Calculated properties

| Formula | Symmetry | System | Functional | Remark | Result |
|---|---|---|---|---|---|
| w-BN | P63mc | uniaxial strain ∥ [11-20]: +3%, transverse dimensions constant | DFT (PBEsol) | - | average distance from each atom to its closest neighbor 1.563 Å; shortest B–neighbor distance in the first coordination shell 1.563 Å; maximum first-shell B–neighbour separation r_max 1.588 Å |
| LuGe2TaO6 | Fm-3m | - | DFT (PBEsol) | doubtful | harmonic mean of the directional hole effective masses 1.642 mₑ |
| trigonal Ge5Si3 | P3m1 | [11-20] axis strained uniaxially by -0.5% | DFT (PBE) | - | a 3.986 Å; lattice constant c 13.08 Å; ρ_calc 4.140 g cm⁻³; average distance from each atom to its closest neighbor 2.420 Å; shortest Si–neighbor distance in the first coordination shell 2.358 Å; maximum first-shell Si–neighbour separation r_max 2.449 Å |
| trigonal InGa2YN4 | P3m1 | - | DFT (PBEsol) | - | ρ_calc 5.936 g cm⁻³; average distance from each atom to its closest neighbor 2.031 Å; a 3.410 Å; lattice constant c 11.09 Å; mean bond length between the Y site and its 4 nearest neighbours 2.191 Å |